Formula; Symmetry; Case; Method; Result
NiZnO2 (nickel zinc oxide); P1, triclinic; -; DFT (PBE); formation energy from the elements -0.9 eV atom⁻¹
GaS (gallium sulfide); -; 2D slab; DFT (PBE); ionization potential 6.2 eV
Co6HfZr2Si6; C2/m; +1.6% biaxial strain in the (001) plane; DFT (PBEsol); cell volume per atom 13 A^3/atom
NaAgO (sodium silver oxide); R3m, rhombohedral; -; MACE-MPA-0 (machine-learned potential); formation energy from the elements -0.7 eV atom⁻¹
NbReGe2Si2; Cm, monoclinic; -1% biaxial strain in the (001) plane; DFT (PBEsol); "largest Ge–ligand distance in the first coordination shell 2.713 angstrom; strain perpendicular to the (001) plane 0.603 %"
TaMo2WAs6 (tantalum molybdenum tungsten arsenide); Cm, monoclinic; +1.5% uniaxial strain along [010]; DFT (PBEsol); "cell length a 13.19 angstrom; length of lattice vector b 3.318 angstrom; c 9.545 angstrom; ρ 9.625 g/cm3; mean nearest-neighbour (NN) spacing 2.527 angstrom; minimum first-shell distance around W 2.518 angstrom"
ZrSi2 (zirconium silicide); Fddd, orthorhombic; -; CHGNet 0.3.0 (machine-learned potential); lowest optical phonon frequency at Γ (imaginary shown as negative) 70.13 cm^-1
In3GaP4 (indium gallium phosphide); P-43m, cubic; -; DFT (PBEsol); "ρ 4.651 g/cm3; mean nearest-neighbour (NN) spacing 2.444 angstrom; cell length a 5.770 angstrom; average of the 4 shortest interatomic distances from the P site 2.500 angstrom"